Calculated properties

r2SCAN meta-GGA predicts that vacancy-mediated migration of Sb in hexagonal zirconium (Zr) in P6₃/mmc (substitutional on the Zr site, paired with V_Zr) has a magnetic moment of Sb at the transition state of 0 μB, a saddle-point relaxation volume of -10.2 Å3 and a d_min(Sb-Zr) at the TS of 2.88 angstrom.

r2SCAN meta-GGA gives Sbᵢ migration in tetragonal dititanium nitride (Ti₂N) in P4₂/mnm a magnetic moment of Sb in the lowest-energy state of 0 μB, a relaxation volume in the lowest-energy state of 21.7 Å3, a shortest Sb–Ti interatomic distance in the most stable configuration of 2.38 angstrom and a shortest Sb–N interatomic distance in the most stable configuration of 2.81 angstrom.